Calculated properties

DFT-r2SCAN run on Ca4MgAu (F-43m) finished: unit-cell parameter a = 14.63 Å
DFT-r2SCAN run on RhBaB (P4/nmm) finished: unit-cell parameter a = 3.916 Å, unit cell dimension c = 9.816 Å, density ρ = 5.540 g/cm^3, ⟨d_NN⟩ = 2.538 Å, minimum atomic pair distance r_min = 2.121 Å
DFT-r2SCAN run on Cu4PtIr3 (C2/m) finished: unit-cell parameter a = 7.422 Å, unit-cell parameter b = 7.499 Å, unit cell dimension c = 5.283 Å, interaxial angle β in the conventional cell = 133.9 °
DFT-r2SCAN run on strontium stannate (Imma), tungsten substituting for tin, 1 out of 6 finished: unit-cell parameter a = 5.696 Å, unit-cell parameter b = 8.081 Å, unit cell dimension c = 5.748 Å, average bond length at the dopant site (6 nearest neighbors) = 2.037 Å, per-atom volume change ΔV/V_0 = -0.264 %
DFT-r2SCAN run on monoclinic Nb6C5 (C2/m), lead substituting for niobium (site 2 of 2), 1 out of 18 finished: unit-cell parameter a = 5.543 Å, unit-cell parameter b = 9.558 Å, unit cell dimension c = 5.522 Å, average bond length at the dopant site (5 nearest neighbors) = 2.511 Å, per-atom volume change ΔV/V_0 = 2.213 %
DFT-r2SCAN run on GaIn3Sb4 (I-42m), lead substituting for gallium, 1 out of 4 finished: unit-cell parameter a = 6.513 Å, unit cell dimension c = 12.98 Å, average bond length at the dopant site (4 nearest neighbors) = 2.951 Å, per-atom volume change ΔV/V_0 = 2.684 %
DFT-r2SCAN run on Cr2ZrBa3O9 (P-3m1) finished: unit-cell parameter a = 5.658 Å, unit cell dimension c = 6.944 Å
DFT-r2SCAN run on AlInP2 (Pmm2) finished: unit-cell parameter a = 4.018 Å, unit-cell parameter b = 4.018 Å, unit cell dimension c = 17.09 Å
DFT-r2SCAN run on LiZn2GaS4 (I-42m) finished: unit-cell parameter a = 5.456 Å, unit cell dimension c = 10.57 Å
DFT-r2SCAN run on In3ZnPd4Ba2 (C222) finished: unit-cell parameter a = 6.774 Å, unit-cell parameter b = 6.810 Å, unit cell dimension c = 10.41 Å
DFT-PBEsol run on Mg2In9Sn (P4/mmm) finished: unit-cell parameter a = 4.641 Å, unit cell dimension c = 13.71 Å
DFT-r2SCAN run on AgLaMg2 (F-43m), yttrium substituting for lanthanum, 1 out of 8 finished: unit-cell parameter a = 7.296 Å, average bond length at the dopant site (8 nearest neighbors) = 3.080 Å, per-atom volume change ΔV/V_0 = -1.080 %
DFT-PBEsol run on CoNiCr4S8 (I-4m2) (remark: doubtful) finished: unit-cell parameter a = 6.751 Å, unit cell dimension c = 9.547 Å
DFT-r2SCAN run on TaAu5 (Amm2) finished: unit-cell parameter a = 4.826 Å, unit-cell parameter b = 2.832 Å, unit cell dimension c = 15.32 Å
DFT-r2SCAN run on Zn2AgBa (R-3m) finished: unit-cell parameter a = 4.529 Å, unit cell dimension c = 17.33 Å
DFT-r2SCAN run on NaO4I (C2/c), magnesium substituting for sodium, 1 out of 4 finished: unit-cell parameter a = 7.246 Å, unit-cell parameter b = 11.85 Å, unit cell dimension c = 5.165 Å, average bond length at the dopant site (8 nearest neighbors) = 2.348 Å, per-atom volume change ΔV/V_0 = -5.036 %
DFT-r2SCAN run on BiSnIn (P3m1) finished: unit-cell parameter a = 4.435 Å, unit cell dimension c = 5.435 Å, density ρ = 7.938 g/cm^3, ⟨d_NN⟩ = 3.088 Å, mean Bi–neighbor distance (6 nearest neighbors) = 3.148 Å
DFT-r2SCAN run on InZnPt2Sr (I-4m2), cadmium substituting for zinc, 1 out of 5 finished: unit-cell parameter a = 4.294 Å, unit cell dimension c = 11.75 Å, average bond length at the dopant site (8 nearest neighbors) = 2.924 Å, per-atom volume change ΔV/V_0 = 1.295 %
DFT-r2SCAN run on Rb2VAs2 (Ibam), Nb substituting for V, 1 in 6 finished: unit-cell parameter a = 7.525 Å, unit-cell parameter b = 13.94 Å, unit cell dimension c = 6.334 Å, average bond length at the dopant site (4 nearest neighbors) = 2.493 Å, per-atom volume change ΔV/V_0 = 1.178 %
DFT-r2SCAN run on epsilon-dititanium nitride (P42/mnm) finished: unit-cell parameter a = 4.935 Å, unit cell dimension c = 3.023 Å, density ρ = 4.950 g/cm^3, ⟨d_NN⟩ = 2.072 Å, minimum atomic pair distance r_min = 2.072 Å [measured: a = 4.94, c = 3.03 Å (ε, tetragonal), density 4.913 g/cm³ (X-ray density)]
DFT-r2SCAN run on potassium difluoroiodate (Pca21), zirconium substituting for iodine, 1 out of 4 finished: unit-cell parameter a = 7.781 Å, unit-cell parameter b = 6.297 Å, unit cell dimension c = 7.830 Å, average bond length at the dopant site (4 nearest neighbors) = 2.039 Å, per-atom volume change ΔV/V_0 = -8.652 %
DFT-PBEsol run on FePt4 (R-3m) finished: unit-cell parameter a = 2.733 Å, unit cell dimension c = 33.52 Å
DFT-PBEsol run on In6IrSe2S (P1), tin substituting for indium (site 6 of 6), 16.7% Sn-doped finished: unit-cell parameter a = 6.863 Å, unit-cell parameter b = 6.696 Å, unit cell dimension c = 7.540 Å, average bond length at the dopant site (4 nearest neighbors) = 2.648 Å, per-atom volume change ΔV/V_0 = 2.639 %
DFT-r2SCAN run on Sc3AsTe3 (P21/m) finished: unit-cell parameter a = 8.200 Å, unit-cell parameter b = 4.037 Å, unit cell dimension c = 11.45 Å